First-principles data

[vdW-DF2] C5H5N adsorbed on clean Cu(111), adsorbed without dissociation, 1.14/nm²: shortest N-Cu bond length between adsorbate and surface = 2.20 angstrom